* CCHCHCHCHC* fragmentation step giving CHCHCHC* + CHC* on an Mo(110) slab: harmonic transition-state theory on rev-vdW-DF2 (remark: this method missed its lab check on barriers) log10 of the forward rate constant in s⁻¹ (200 °C) 8.2, log10 of the forward rate constant in s⁻¹ (300 °C) 9.1, log10 of the forward rate constant in s⁻¹ (400 °C) 9.7, log10 of the backward rate constant in s⁻¹ (300 °C, per site at unit coverages) 0.4
* the reaction CH3C(O)CHC(CH2)O* → CH3CCHC(CH2)O* + O* on Ni/Si-terminated NiSi(111): harmonic transition-state theory on optB88-vdW//rev-vdW-DF2 (remark: the same calculation in rev-vdW-DF2 missed its lab check on barriers; the barrier may be far too high, as the path may not begin at the reactant's lowest pose) log10 of the forward rate constant in s⁻¹ (200 °C) 5.7, log10 of the forward rate constant in s⁻¹ (300 °C) 7.0, log10 of the forward rate constant in s⁻¹ (400 °C) 8.0, log10 of the backward rate constant in s⁻¹ (300 °C, per site at unit coverages) 0.5